Computed values

With r²SCAN, we obtain for NbMnRuGa in F-43m a fractional change in magnetic moment per fractional change in volume of 0.86 and a K of 176 GPa.
Calculations on V3IrPt2 in P4/mmm with r²SCAN yield a fractional change in magnetic moment per fractional change in volume of 6.19 and a K of 232 GPa.